willemite-II Si3N4; DFT-PBEsol; calculated largest Eg near the Fermi energy: 3.945 eV; calculated energy separation between the highest filled and lowest empty states: 3.945 eV; vs lab value: Si3N4 (amorphous): band gap = 5.0 eV (approximate value)
B3 ZnO, Br_{O}, 1 in 16; DFT-HSE06; calculated largest Eg near the Fermi energy: 2.098 eV; calculated energy separation between the highest filled and lowest empty states: 0.000 eV; vs lab value: undoped ZnO (zinc blende, F-43m): band gap = 3.27 eV
Ba3 Bi2 Na3 Sb1 (P31m, trigonal), neutral O_{i}, 27-atom cell; DFT-HSE06; calculated largest Eg near the Fermi energy: 1.086 eV; calculated energy separation between the highest filled and lowest empty states: 1.086 eV
Cd1 In4 O8 Zn1 (R3m, rhombohedral); DFT (LDA); calculated largest Eg near the Fermi energy: 0.297 eV; calculated energy separation between the highest filled and lowest empty states: 0.297 eV
Mg8 N23 P1 Sc8 Sn8 (P1, triclinic); DD-r2SCANH; calculated largest Eg near the Fermi energy: 3.312 eV; calculated energy separation between the highest filled and lowest empty states: 3.312 eV
Co1 Si1 Ta1 (F-43m, cubic), tantalum-site vanadium, 1 in 8; DFT-r2SCAN; calculated largest Eg near the Fermi energy: 1.227 eV; calculated energy separation between the highest filled and lowest empty states: 1.227 eV
Cu1 Nb2 O6 (P-1, triclinic), Au_{Cu}, 1 in 4; HISS (remark: not the ground state; doubtful); calculated largest Eg near the Fermi energy: 2.924 eV; vs lab value: Cu1 Nb2 O6 (phase not stated): band gap = 1.9 eV (powder, p-type, solution combustion synthesis, calcined at 600 C)
ramsdellite TiO2 (Pnma), Gd substituting for Ti, 1 in 8; DFT-r2SCAN; calculated largest Eg near the Fermi energy: 2.778 eV; calculated energy separation between the highest filled and lowest empty states: 0.000 eV; vs lab value: undoped TiO2 (tetragonal): band gap = 3.05 eV
Ag1 Be1 O4 V1 (I-4, tetragonal); TASK; calculated largest Eg near the Fermi energy: 2.558 eV; calculated energy separation between the highest filled and lowest empty states: 2.558 eV
As2 Ga1 In3 Sb2 (Pmm2, orthorhombic), Al_{In} (site 2 of 2), 1 in 12; PBE0; calculated largest Eg near the Fermi energy: 0.735 eV; calculated energy separation between the highest filled and lowest empty states: 0.735 eV
Ge2 Pt1 Se2 Te2, sheet; DFT-HSE06; calculated largest Eg near the Fermi energy: 1.303 eV; calculated energy separation between the highest filled and lowest empty states: 1.303 eV
Bi2 Mg1 O4 (C2/m, monoclinic); DFT-HSE06; calculated largest Eg near the Fermi energy: 3.325 eV; calculated energy separation between the highest filled and lowest empty states: 3.325 eV
ZnC4H2O4 (C2/c, monoclinic); DFT-HSE06; calculated largest Eg near the Fermi energy: 5.017 eV; calculated energy separation between the highest filled and lowest empty states: 5.017 eV
Cd1 S7 Se1 Zn7 (Pm, monoclinic), neutral S_{i}, 32-atom cell; DFT-HSE06; calculated largest Eg near the Fermi energy: 2.496 eV; calculated energy separation between the highest filled and lowest empty states: 2.496 eV
Ag1 Cl6 Li2 Mn1 (P1, triclinic), neutral Mn_{Li} (site 2 of 2), 30-atom cell; HISS; calculated largest Eg near the Fermi energy: 3.195 eV; calculated energy separation between the highest filled and lowest empty states: 0.776 eV; net spin magnetic moment per cell: 18 Bohr magnetons; largest atomic spin magnetic moment: 4.617 Bohr magnetons
MgCd4O5 (I-4), S substituting for O (next to 4 Cd), 1 in 20; DFT-PBEsol; calculated largest Eg near the Fermi energy: 0.229 eV; calculated energy separation between the highest filled and lowest empty states: 0.229 eV
Ga1 S2 (P-1, triclinic), Cd_{Ga}, 1 in 12; HSE06+D3(BJ); calculated largest Eg near the Fermi energy: 1.264 eV; calculated energy separation between the highest filled and lowest empty states: 0.758 eV; net spin magnetic moment per cell: 1 Bohr magnetons; largest atomic spin magnetic moment: 0.234 Bohr magnetons
Pt3 S2 Se4, Te_{Se} (site 1 of 2) in a sheet, 1 in 12; HSEsol; calculated largest Eg near the Fermi energy: 1.858 eV; calculated energy separation between the highest filled and lowest empty states: 1.858 eV
LiNbO3-type ZnSnO3, Mg_{Zn}, 1 in 8; evGW0@r2SCAN; calculated largest Eg near the Fermi energy: 3.509 eV; calculated energy separation between the highest filled and lowest empty states: 3.509 eV; vs lab value: undoped ZnSnO3 (R3c): band gap = 3.4 eV
Cd5 Hg1 Se6 (P31m, trigonal); HSE12; calculated largest Eg near the Fermi energy: 1.731 eV; calculated energy separation between the highest filled and lowest empty states: 1.731 eV
Ge1 O6 Ti2 (P42/mnm, tetragonal), Bi_{Ti}, 1 in 8; rev-vdW-DF2; calculated largest Eg near the Fermi energy: 0.437 eV; calculated energy separation between the highest filled and lowest empty states: 0.000 eV
Cs1 H4 K1 Pd1 (I-4m2, tetragonal), Sr_{Cs}, 1 in 4; DFT-r2SCAN; calculated largest Eg near the Fermi energy: 2.781 eV; calculated energy separation between the highest filled and lowest empty states: 0.000 eV
zircon-type YVO4; DFT-HSE06; calculated largest Eg near the Fermi energy: 4.588 eV; calculated energy separation between the highest filled and lowest empty states: 4.588 eV; vs lab value: band gap = 3.5 eV (host of activated phosphor)
Cd3 Pb1 Se2 Te2 (Cm, monoclinic); DFT-HSE06; calculated largest Eg near the Fermi energy: 1.535 eV; calculated energy separation between the highest filled and lowest empty states: 1.535 eV